Calculated properties

DFT-PBEsol predicts that the (10-11) facet of MgBe2P2 [#164] (14.0-Å-thick slab) has a surface energy of 0.7 J/m². DFT (LDA) gives the (10-10) surface of CsK2At3 [P-3m1] (18.1 Å film) (remark: doubtful: it includes the strain energy of another functional's geometry) a surface energy of 0.3 J/m². DFT-HSE06 gives the (100) surface of MoCoNi2Si5 [Imm2] (5.7 Å film) (remark: doubtful: it includes the strain energy of another functional's geometry) a surface energy of 1.8 J/m². r2SCAN+SOC gives the (110) facet of IrRhAl2 [#225] (8.4-Å-thick slab) a surface energy of 2.1 J/m². DFT-PBEsol predicts that the (100) facet of Ti2Ga3 [#83] (21.7-Å-thick slab) has a surface energy of 1.8 J/m². HISS predicts that the (001) surface of ScGaO3 [C2/c] (10.6 Å film) (remark: doubtful: it includes the strain energy of another functional's geometry) has a surface energy of 1.5 J/m². DFT-r2SCAN gives the (001) facet of CuPtSb [#64] (6.4-Å-thick slab) a surface energy of 1.3 J/m². EAM (force field) predicts that the (100) facet of CoPt8 [#139] (12.4-Å-thick slab) has a surface energy of 2.5 J/m². DFT-PBEsol predicts that the (100) facet of MgMnGe [#129] (7.7-Å-thick slab) has a surface energy of 1.5 J/m². DFT-r2SCAN gives the (001) facet of CrBr2 [#136] (3.7-Å-thick slab) a surface energy of 0.2 J/m². DFT-r2SCAN predicts that the (11-20) surface of ScMoO2 [R-3m] (4.5 Å film) (remark: doubtful: a missing or small moment may come from starting with too little spin, or none) has a surface energy of 0.9 J/m². BEEF-vdW gives the (010) facet of TiVO4 [#26] (8.7-Å-thick slab) (remark: doubtful: it includes the strain energy of another functional's geometry) a surface energy of 1.3 J/m².